Simulation summary

r2SCAN run on ZrIr (Pm-3m) finished: total DOS at the Fermi energy calculated with SOC = 0.91 per eV per atom, SOC-corrected cohesive energy = 6.82 eV per atom
r2SCAN run on Hf4ZnGaC2 (P-6m2) finished: total DOS at the Fermi energy calculated with SOC = 0.38 per eV per atom
r2SCAN+rVV10 run on K2NaCdI6 (P1) finished: total DOS at the Fermi energy calculated with SOC = 0.06 per eV per atom
r2SCAN run on HfWAl6 (P4/mmm) finished: total DOS at the Fermi energy calculated with SOC = 0.30 per eV per atom, SOC-corrected cohesive energy = 4.69 eV per atom
r2SCAN run on Ti3VC2Sb2 (P3m1) finished: total DOS at the Fermi energy calculated with SOC = 0.43 per eV per atom
r2SCAN run on YZrW4 (F-43m) finished: total DOS at the Fermi energy calculated with SOC = 0.69 per eV per atom, SOC-corrected cohesive energy = 6.61 eV per atom
r2SCAN run on La2PtSi (P21/m) finished: total DOS at the Fermi energy calculated with SOC = 0.50 per eV per atom, SOC-corrected cohesive energy = 5.37 eV per atom
r2SCAN run on YNiSb (P63/mmc) finished: total DOS at the Fermi energy calculated with SOC = 0.42 per eV per atom
r2SCAN run on Sc3PtSi3 (C2/m) finished: total DOS at the Fermi energy calculated with SOC = 0.41 per eV per atom, SOC-corrected cohesive energy = 5.47 eV per atom
r2SCAN run on SrPtGe2Si (I4mm) finished: total DOS at the Fermi energy calculated with SOC = 0.30 per eV per atom
r2SCAN+rVV10 run on Ba8Bi4O3 (I4/mmm) finished: total DOS at the Fermi energy calculated with SOC = 0.69 per eV per atom
r2SCAN run on LiPuAsO (P4/nmm) finished: total DOS at the Fermi energy calculated with SOC = 0.43 per eV per atom